[MACE-MPA-0 (machine-learned potential)] SrYNO in P4/mmm: bulk modulus = 110 GPa
[HSE06 hybrid DFT] Cs2PbF6 in P-3m1, at 3 GPa: cell volume per atom = 18.6 Å^3/atom